Calculated properties

Compound & System & Method & Remark & Result \\
\hline
reaction Mo(PhEt)2* + O* → Mo(cyclo[C(CHCH3)CHCHCHCHCH])(PhEt)* + OH* on Mo(110) precovered with 4.6 O per nm² & 1.75 nm² cell, PhEt: ethylbenzene & harmonic transition-state theory on r2SCAN+rVV10//rev-vdW-DF2 & the same calculation in rev-vdW-DF2 missed its lab check on clean surfaces' barriers; may be too fast, as any rise to the separated fragments isn't counted & log10 of the forward reaction rate per site in s⁻¹ at unit coverages and 200 °C -3.2; log10 of the forward reaction rate per site in s⁻¹ at unit coverages and 300 °C -0.4; log10 of the forward reaction rate per site in s⁻¹ at unit coverages and 400 °C 1.6 \\
the reaction AlH(CH3)2I* → AlH(CH3)2* + I* on Al-terminated θ-CuAl2(001) & - & harmonic transition-state theory on optB88-vdW//rev-vdW-DF2 & the same calculation in rev-vdW-DF2 missed its lab check on barriers & log10 k_fwd (s⁻¹) at 200 °C 11.7; log10 k_fwd (s⁻¹) at 300 °C 11.7; log10 k_fwd (s⁻¹) at 400 °C 11.8; 300 °C reverse rate constant per site at unit coverages, log10(k/s⁻¹) 11.8 \\
the reaction Si2H6* + Br* → SiH3SiH2* + HBr* on Si-terminated tetragonal MoSi2(112) & - & harmonic transition-state theory on optB88-vdW//rev-vdW-DF2 & the same calculation in rev-vdW-DF2 missed its lab check on barriers; a lower path, on which other bonds change too, may exist & log10 of the forward reaction rate per site in s⁻¹ at unit coverages and 200 °C -1.1; log10 of the forward reaction rate per site in s⁻¹ at unit coverages and 300 °C 1.2; log10 of the forward reaction rate per site in s⁻¹ at unit coverages and 400 °C 2.9; 300 °C reverse rate constant per site at unit coverages, log10(k/s⁻¹) 6.9 \\
the reaction H2O* + Cl* → HCl* + OH* on Si/Ti-terminated C54-TiSi2(131) (axes a < b < c) & - & harmonic transition-state theory on RPBE//rev-vdW-DF2 & freeing the products takes more than this barrier; a reactant or product has no intact minimum & log10 of the forward reaction rate per site in s⁻¹ at unit coverages and 200 °C 0.1; log10 of the forward reaction rate per site in s⁻¹ at unit coverages and 300 °C 2.3; log10 of the forward reaction rate per site in s⁻¹ at unit coverages and 400 °C 3.8 \\
reaction Ir(chd)* + O* → Ir* + cyclo[CH(O)CHCH2CH2CHCH]* on Ir(111) & chd: 1,3-cyclohexadiene & harmonic transition-state theory on RPBE//rev-vdW-DF2 & the saddle is only one stage's, and another may be higher; a much lower path may exist; DFT didn't follow the whole path & log10 of the forward reaction rate per site in s⁻¹ at unit coverages and 200 °C -20.1; log10 of the forward reaction rate per site in s⁻¹ at unit coverages and 300 °C -14.6; log10 of the forward reaction rate per site in s⁻¹ at unit coverages and 400 °C -10.8; 300 °C reverse rate constant per site at unit coverages, log10(k/s⁻¹) 3.1 \\
the reaction CH3CCHC(CH3)O* → CH3CCHCCH3* + O* on Al-terminated RuAl(100) & - & harmonic transition-state theory on optB88-vdW//rev-vdW-DF2 & the same calculation in rev-vdW-DF2 missed its lab check on barriers & log10 k_fwd (s⁻¹) at 200 °C 8.9; log10 k_fwd (s⁻¹) at 300 °C 9.6; log10 k_fwd (s⁻¹) at 400 °C 10.2; 300 °C reverse rate constant per site at unit coverages, log10(k/s⁻¹) 3.6 \\
the reaction CH2C(CH2)CH2O* → tmm* + O* on Ru(10-11) & tmm: trimethylenemethane & harmonic transition-state theory on rev-vdW-DF2 & this method missed its lab check on barriers & log10 k_fwd (s⁻¹) at 200 °C 7.5; log10 k_fwd (s⁻¹) at 300 °C 8.6; log10 k_fwd (s⁻¹) at 400 °C 9.3; 300 °C reverse rate constant per site at unit coverages, log10(k/s⁻¹) -1.7 \\
the reaction CH3C(C)CH3* → CH3C(C)CH2* + H* on Al-terminated γ-TiAl(110) & - & harmonic transition-state theory on RPBE//rev-vdW-DF2 & - & log10 k_fwd (s⁻¹) at 200 °C 1.7; log10 k_fwd (s⁻¹) at 300 °C 3.7; log10 k_fwd (s⁻¹) at 400 °C 5.1; 300 °C reverse rate constant per site at unit coverages, log10(k/s⁻¹) 2.5 \\
reaction Rh(CH3CH(CH2)CH3)(CO)2* → Rh(CH3C(CH2)CH3)(CO)2* + H* on Al/Rh-terminated RhAl(110) & - & harmonic transition-state theory on rev-vdW-DF2 & this method missed its lab check on barriers; the barrier may be too low, as DFT didn't follow the whole path & log10 k_fwd (s⁻¹) at 200 °C 11.0; log10 k_fwd (s⁻¹) at 300 °C 11.4; log10 k_fwd (s⁻¹) at 400 °C 11.7; 300 °C reverse rate constant per site at unit coverages, log10(k/s⁻¹) 2.9 \\
the reaction SiCl4* → SiCl3* + Cl* on Ni/Si-terminated NiSi(010) (axes b < a < c) & - & harmonic transition-state theory on RPBE//rev-vdW-DF2 & the reactant is unbound in this method, so this means little & log10 k_fwd (s⁻¹) at 200 °C 3.6; log10 k_fwd (s⁻¹) at 300 °C 5.1; log10 k_fwd (s⁻¹) at 400 °C 6.2 \\
the reaction Al(N(CH3)2)3F* → Al(N(CH3)2)3* + F* on Al/Ir-terminated IrAl(110) & - & harmonic transition-state theory on optB88-vdW//rev-vdW-DF2 & the same calculation in rev-vdW-DF2 missed its lab check on barriers & log10 k_fwd (s⁻¹) at 200 °C 3.6; log10 k_fwd (s⁻¹) at 300 °C 5.4; log10 k_fwd (s⁻¹) at 400 °C 6.7; 300 °C reverse rate constant per site at unit coverages, log10(k/s⁻¹) 6.1 \\
reaction Mo((CH3)3CNH)((CH3)3CN)(NH3)* → Mo((CH3)3CN)(NH3)* + (CH3)3CNH* on Mo/N-terminated β-Mo2N(001) & - & harmonic transition-state theory on optB88-vdW//rev-vdW-DF2 & the same calculation in rev-vdW-DF2 missed its lab check on barriers; the program warned about an electronic state & log10 k_fwd (s⁻¹) at 200 °C 1.4; log10 k_fwd (s⁻¹) at 300 °C 3.4; log10 k_fwd (s⁻¹) at 400 °C 4.9; 300 °C reverse rate constant per site at unit coverages, log10(k/s⁻¹) 10.1 \\